{"formula": "gas-phase reaction AlH2(EtCp) → AlH2(cyclo[C(CH2)CHCHCHCH]) + CH3", "xc": "a collision-limit estimate on ωB97M(2)//PBE0-D3(BJ) with Lindemann falloff", "remark": "not checked against measurements", "common logarithm of an upper bound to k in s⁻¹ at 300 °C, N2 bath gas at 100 Pa": -11.3}
{"formula": "gas-phase reaction Ta(CH3O)5 → Ta(CH3O)4 + CH3O", "xc": "a collision-limit estimate on ωB97M(2)//PBE0-D3(BJ) with Lindemann falloff", "remark": "not checked against measurements", "common logarithm of an upper bound to k in s⁻¹ at 300 °C, N2 bath gas at 100 Pa": -19.9}